DFT results

* reaction C2H4* → 2 CH2* on Al/Cu-terminated η2-CuAl(001) (axes b < c < a): rev-vdW-DF2 (remark: a much lower path may exist) dTS(C–C) of the breaking bond 2.14 angstrom, ν‡ (magnitude of the imaginary frequency, fixed slab) 367 cm⁻¹, net Bader charge on the adsorbate in the activated complex -1.34 e, zero-point energy correction to the forward activation energy -0.07 eV
* the reaction CH3CH2CCHCCHCH* → CHCHCCHC* + C2H5* on Co/Si-terminated CoSi2(110): rev-vdW-DF2 dTS(C–C) of the breaking bond 2.21 angstrom, ν‡ (magnitude of the imaginary frequency, fixed slab) 285 cm⁻¹, net Bader charge on the adsorbate in the activated complex -2.46 e, zero-point energy correction to the forward activation energy -0.08 eV